DFT results

compound; system; functional; Na–C interatomic distance (4 closest C neighbours) [Å]; Na–C stretching force constant for the 4 nearest C neighbors [eV/Å²]; Na–Si interatomic distance (6 closest Si neighbours) [Å]; Na–Si stretching force constant for the 6 nearest Si neighbors [eV/Å²]
3C-CSi; interstitial Na atom (Na_i), charge +1; HSE06; 1.98; 12.6; 2.31; 7.9